Computed values

r²SCAN+rVV10 predicts that chromium antimony triselenide (Pnma) has a bulk modulus of 41 GPa.
r²SCAN predicts that Pt2IrNi3 (C2/m) has a bulk modulus of 240 GPa.
r²SCAN predicts that ScAlF6 (Fm-3m) has a bulk modulus of 115 GPa.
r²SCAN gives ZrZn3 (Pm-3m) a bulk modulus of 106 GPa.
r²SCAN gives MoTa7N8 (Imm2) a bulk modulus of 361 GPa.
r²SCAN+rVV10 gives Ag3Al5S9 (C2) a bulk modulus of 58 GPa.
r²SCAN predicts that Be5Pd2Rh4 (I4/mmm) has a bulk modulus of 210 GPa.
r²SCAN predicts that MgB2N2 (R-3m) has a bulk modulus of 260 GPa.